Calculated properties

With r²SCAN+rVV10, we obtain for Bi2Se4Sn (R-3m, no. 166) a single-axis rms displacement u_rms (Bi, 298 K) of 0.123 Å, a single-axis rms displacement u_rms (Sn, 298 K) of 0.127 Å and a single-axis rms displacement u_rms (Se, 298 K) of 0.114 Å. Calculations on ZrW2O8 (C2/m) with r²SCAN+rVV10 yield a mean on-site interatomic force constant (IFC) for Zr of 320 N/m, a mean on-site interatomic force constant (IFC) for W of 969 N/m and a mean on-site interatomic force constant (IFC) for O of 276 N/m.